La3CoGe in P21/m
functional: DFT-r2SCAN
volume: 27.0 Å³/atom

La2Co2Sn in C2/c
functional: DFT-r2SCAN
sizes of spin moments (with spin-orbit coupling, Co): 1.59 μB

Sr2CeF8 in I-42m
functional: r2SCAN shifted to the HSE06 gap
refractive index at long wavelengths: 1.52
electronic permittivity: 2.31
refractive index at 589 nm: 1.54
birefringence at long wavelengths: 0.002
birefringence at 589 nm: 0.001
Abbe number: 38

Ba2Ir2Zn3Ga in Cm
functional: DFT-r2SCAN
field gradient Vzz (Ga): 7.18 ×10²¹ V/m²
field gradient's asymmetry (Ga): 0.12
quadrupole coupling size (Ga): 29.7 MHz
highest NQR line (Ga): 14.9 MHz

YbPd5Al2 in I4/mmm
functional: DFT-r2SCAN
plasma frequency: 3.75 eV
rms Fermi velocity: 2.67 ×10⁵ m/s
resistivity times mean free path: 15.3 ×10⁻¹⁶ Ω m²
lowest plasma frequency: 3.37 eV
highest plasma frequency: 3.93 eV
resistivity times mean free path along best axis: 14.8 ×10⁻¹⁶ Ω m²

KCrZrS4 in Pm
functional: r2SCAN shifted to the HSE06 gap
computed onset above band gap: 0.18 eV
onset of direct absorption at 10 per μm: 2.48 eV
direct absorption at 589 nm: 0.60 per μm
efficiency of an ideal solar cell 0.5 μm thick by direct absorption: 19.4 %

C16H6O10Ti2 in I4_122
functional: r2SCAN+rVV10
shear modulus: 13.1 GPa
Young's modulus: 35.5 GPa
Poisson ratio: 0.35
density: 1.11 g/cm³
hydrostatic bulk modulus: 38.4 GPa
universal anisotropy index: 27

Y4Ni3Sn in Pmm2
functional: DFT-r2SCAN
colour CIELAB (L*): 79
colour CIELAB (a*): -1
colour CIELAB (b*): 5
colour CIELAB (C*): 5

VO(PO4) in C2/m
functional: DFT-HSE06
computed band gap: 3.35 eV

Y5SnTe5 in C2/m
functional: r2SCAN+rVV10
plasma frequency: 2.53 eV
rms Fermi velocity: 6.01 ×10⁵ m/s
resistivity times mean free path: 46.9 ×10⁻¹⁶ Ω m²
lowest plasma frequency: 2.23 eV
highest plasma frequency: 2.93 eV
resistivity times mean free path along best axis: 36.0 ×10⁻¹⁶ Ω m²

LaCo2Sn2 in P4/nmm
functional: DFT-r2SCAN
energy of formation: -0.29 eV/atom

ScTa3Ru4 in Pmmm
functional: DFT-r2SCAN
mean interband ε2 from 800 to 2500 nm: 28